ordered W$_{1.5}$Mo$_{1.5}$Ni (#99) | DFT-r2SCAN | energy of formation: 0.19 eV per atom
CuAgSc$_2$S$_3$Te (#8) | MS2 (remark: doubtful: it includes the strain energy of another functional's geometry) | energy of formation: -1.00 eV per atom
Zr$_4$Cr$_3$C$_2$N$_5$ (#160) | rMS-RPBEl (remark: doubtful: it includes the strain energy of another functional's geometry) | energy of formation: -0.88 eV per atom
Mn2AlB2 MAB phase (Cmmm) | DFT-r2SCAN (remark: doubtful: it includes the strain energy of another functional's geometry) | energy of formation: -0.34 eV per atom
C7H4BrNS (P21, #4) | MS1 (remark: doubtful: it includes the strain energy of another functional's geometry) | energy of formation: 0.03 eV per atom
AgAlP$_2$SeS$_5$ (#1) | rev-vdW-DF2 | energy of formation: -0.50 eV per atom
Ta$_4$GaB (#124) | PET-OMAD-S (machine-learned potential) | energy of formation: -0.46 eV per atom
FePd (Pm-3m) | vdW-DF-cx (remark: not the ground state) | energy of formation: 0.11 eV per atom
Ni$_5$CuIn$_4$ (#123) | DFT-PBEsol | energy of formation: -0.10 eV per atom
Sn$_2$Pb$_3$Se$_3$Te$_2$ (#166) | r2SCAN+rVV10 (remark: doubtful: it includes the strain energy of another functional's geometry) | energy of formation: -0.50 eV per atom
LaVS$_4$ (#88) | DFT-r2SCAN | energy of formation: -1.46 eV per atom
CaFeRhP2 (C2) | DFT-r2SCAN | energy of formation: -0.90 eV per atom
Ag$_2$HgGeSe$_2$Te$_2$ (#1), P1 order with 50% unlike pairs | DFT-r2SCAN (remark: doubtful: it includes the strain energy of another functional's geometry) | energy of formation: -0.11 eV per atom
Rh2Al3 (P-3m1) | LAK | energy of formation: -0.84 eV per atom
Ti$_3$Cr$_2$ (#139) | RPA@r2SCAN | energy of formation: 0.11 eV per atom
SrCa$_2$MoN$_4$ (#31) | vdW-DF-cx | energy of formation: -1.14 eV per atom